Simulation summary

According to r2SCAN, monoclinic Pd3AuAl2 (P21/m, #11) has a Pd–Al nearest-neighbor distance of 2.49 angstrom and an Au–Al nearest-neighbor distance of 2.64 angstrom.